Simulation summary

r²SCAN run on FeAlSi (Cmce) finished: net moment = 0.00 μB/atom